Calculated properties

Within TPSS, Pt₆AgAu (No. 123) (biaxial ε∥ = -1.5%, (001) plane) is found to have a density of states within about 0.2 eV of the Fermi level of 0.941 states/eV per atom.